DFT results

As1 Na1 O1 Sr2 (P4/mmm)
functional: PBEsol
electron effective mass: 0.18 m0

Mg1 Rh5 (R32), at 6 GPa
functional: PBEsol
remark: without LO-TO splitting
top zone-centre optical mode: 350 cm-1

Cu1 Ge2 Pd1 Sr1 (I-4m2)
functional: PBEsol
D(E) averaged from about 0.2 eV below to about 0.2 eV above E_F: 0.471 states/eV per atom
Hill shear modulus: 35.84 GPa
aggregate Young's modulus Y (VRH): 94.47 GPa
C11: 150.2 GPa
C12: 40.09 GPa
C13: 66.54 GPa

Pb1 Si1 Sn8 (I-4)
functional: HSE06
remark: without LO-TO splitting
top zone-centre optical mode: 320 cm-1